Simulation summary

crystal; system; functional; remark; result
the aqueous cleavage of the Ge-Si bond of Ge(SiH3)(OH)2-SiH3 (a cluster model of SiGe) by OH⁻; 4 further explicit waters, etchant at 1 mol/L, associative path; ωB97M-V/C-PCM//B3LYP-D4; "this method missed its lab check; the change with temperature is unreliable; ωB97M-V's barriers for Ge and SiGe are far above those from measured etch rates"; base-10 logarithm of the per-bond Eyring rate in s⁻¹ at 80 °C and an etchant concentration of 1 mol L⁻¹ 1.9
ring opening of SiF2O(SiH2O) (a cluster model for strained SiO2) by H3PO4 in water at the Si–O bond of SiF2-O; 3 further explicit waters, etchant at 1 mol/L, associative path; LC-ωPBE-D3(BJ)/SMD//B3LYP-D4; "this method missed its lab check; the change with temperature is unreliable"; "base-10 logarithm of the per-bond Eyring rate in s⁻¹ at 80 °C and an etchant concentration of 1 mol L⁻¹ 6.0; base-10 logarithm of the per-bond Eyring rate in s⁻¹ at 160 °C and an etchant concentration of 1 mol L⁻¹ 5.6"
hydrolytic Si–N scission mediated by aqueous H3PO4 in a Si(NH2)2F-NH2 cluster representing silicon nitride; 3 further explicit waters, etchant at 1 mol/L, associative path; ωB97M-V/C-PCM//B3LYP-D4; "this method missed its lab check; the change with temperature is unreliable; another of the molecules may react from a side branch more easily; ωB97M-V's Si-N barriers are far below those from measured etch rates"; "base-10 logarithm of the per-bond Eyring rate in s⁻¹ at 80 °C and an etchant concentration of 1 mol L⁻¹ 4.4; base-10 logarithm of the per-bond Eyring rate in s⁻¹ at 160 °C and an etchant concentration of 1 mol L⁻¹ 5.9"
Ge-Si bond oxidation by H2O2 + HCl in water (SiGe, cluster model Ge(SiH3)3-SiH3); 3 further explicit waters, etchant at 1 mol/L, its parts already together, one-step oxidation; LC-ωPBE-D3(BJ)/SMD//B3LYP-D4; "this method missed its lab check; the change with temperature is unreliable; ωB97M-V's barriers for Ge and SiGe are far above those from measured etch rates"; log₁₀(k_TST/s⁻¹) per bond (80 °C, [preassociated etchant] = 1 M) -12.3
reaction in which HF2⁻, accompanied by NH4⁺, splits the Si–N bond of the silicon nitride model fragment Si(OH)2F-NHSiH3 in an aqueous medium; 3 further explicit waters, etchant at 1 mol/L, its parts already together, associative path; LC-ωPBE-D3(BJ)/SMD//B3LYP-D4; "this method missed its lab check; the change with temperature is unreliable; ωB97M-V's Si-N barriers are far below those from measured etch rates"; log₁₀(k_TST/s⁻¹) per bond (80 °C, [preassociated etchant] = 1 M) 4.3
In–As bond cleavage in In(OH)2(H2O)-AsH2 (a cluster model of InAs) by HF in aqueous solution; 1 further explicit water, etchant at 1 mol/L, a path on which the metal first binds the new group; DLPNO-CCSD(T)/CBS//B3LYP-D4 plus ωB97M-V/SMD solvation; "this method missed its lab check; the change with temperature is unreliable; the metal has fewer neighbors than in many solids, so may react far more easily than its film; the metal may hold too few waters; ωB97M-V's barriers on metals are below measured ones"; base-10 logarithm of the per-bond Eyring rate in s⁻¹ at 80 °C and an etchant concentration of 1 mol L⁻¹ -3.3
the aqueous cleavage of the Al-O bond of Al(OH)2(H2O)-OSi(OH)3 (a cluster model of a silicate of Al) by H3PO4; 3 further explicit waters, etchant at 1 mol/L, a path on which the metal first binds the new group; r2SCAN-D4/SMD//B3LYP-D4; "this method missed its lab check; the change with temperature is unreliable; the metal has fewer neighbors than in many solids, so may react far more easily than its film; the metal may hold too few waters; ωB97M-V's barriers on metals are below measured ones; forms with a further bridge, which can be much lower, were left out"; "base-10 logarithm of the per-bond Eyring rate in s⁻¹ at 80 °C and an etchant concentration of 1 mol L⁻¹ 6.3; base-10 logarithm of the per-bond Eyring rate in s⁻¹ at 160 °C and an etchant concentration of 1 mol L⁻¹ 7.5"
aqueous-phase reaction of NH2O⁻ with the hydrogen-terminated Si10 cage that cleaves the SiH-Si bond at a corner representing the (111) surface; 3 further explicit waters, etchant at 1 mol/L, associative path; r2SCAN-D4/SMD//B3LYP-D4; "this method missed its lab check; the change with temperature is unreliable"; base-10 logarithm of the per-bond Eyring rate in s⁻¹ at 80 °C and an etchant concentration of 1 mol L⁻¹ 1.1
aqueous Si-N scission with the HF/H3O⁺ pair as the etchant (SiF3-NHCH3 cluster for SiCN); 3 further explicit waters, etchant at 1 mol/L, its parts already together, associative path; ωB97M-V/C-PCM//B3LYP-D4; "this method missed its lab check; the change with temperature is unreliable; ωB97M-V's Si-N barriers are far below those from measured etch rates"; log₁₀(k_TST/s⁻¹) per bond (80 °C, [preassociated etchant] = 1 M) 1.4
the aqueous cleavage of the Si-N bond of Si(NH2)2(OH)-NHSiH3 (a cluster model of silicon nitride) by acid hydrolysis with H3O⁺; 1 further explicit water, etchant at 1 mol/L, associative path; DLPNO-CCSD(T)/CBS//B3LYP-D4 plus ωB97M-V/SMD solvation; "this method missed its lab check; the change with temperature is unreliable; probably overstates the barrier, as another protonated group would leave first; with so few waters the barrier may be far off; ωB97M-V's Si-N barriers are far below those from measured etch rates"; "base-10 logarithm of the per-bond Eyring rate in s⁻¹ at 80 °C and an etchant concentration of 1 mol L⁻¹ -2.8; base-10 logarithm of the per-bond Eyring rate in s⁻¹ at 160 °C and an etchant concentration of 1 mol L⁻¹ -0.3"